First-principles data

Task: estimate the r²SCAN+rVV10//rev-vdW-DF2 result for the reaction AlH(CH3)2* → AlH(CH3)* + CH3* on Al-terminated RuAl(100) precovered with 2.5 acac per nm² (1.61 nm² cell, acac: acetylacetonate) (remark: the same calculation in rev-vdW-DF2 missed its lab check on clean surfaces' barriers; the layer rearranges into a higher form than its reference, and a lower one may exist).
Answer: transition-state energy relative to the adsorbed reactant 1.31 eV, Ea,rev (from separately adsorbed products) 1.97 eV and apparent activation barrier, referenced to the gas-phase reactant -0.64 eV

Q: What does rev-vdW-DF2 give for the reaction MoCp(CO)2(NO)* → Mo(CO)2(NO)* + (Cp)* on Mo(110) precovered with 9.1 CO per nm² (simulation cell of 1.75 nm² in the surface plane) (remark: this method missed its lab check on clean surfaces' barriers; an adsorbed state may be short-lived; a lower path may have been missed; only an estimate, as no saddle converged)?
A: The transition-state energy relative to the adsorbed reactant is 4.66 eV.

Task: estimate the r²SCAN+rVV10//rev-vdW-DF2 result for the reaction Rh(MeCp)(chd)* → Rh(chd)* + (MeCp)* on Rh(211) precovered with 7.9 O per nm² (1.78 nm² cell, chd: 1,3-cyclohexadiene) (remark: the same calculation in rev-vdW-DF2 missed its lab check on clean surfaces' barriers; the layer rearranges into a higher form than its reference, and a lower one may exist; an adsorbate's ring lies on the surface, and has nearly left its metal; the slab's lower magnetic state isn't used).
Answer: transition-state energy relative to the adsorbed reactant 0.25 eV

Task: estimate the optB88-vdW//rev-vdW-DF2 result for the reaction Al(CH3CH(CH2)CH3)(EtCp)* → Al(EtCp)* + CH3CH(CH2)CH3* on Al-terminated NiAl(100) (remark: the same calculation in rev-vdW-DF2 missed its lab check; an adsorbate's ring lies on the surface, and has nearly left its metal).
Answer: transition-state energy relative to the adsorbed reactant 0.70 eV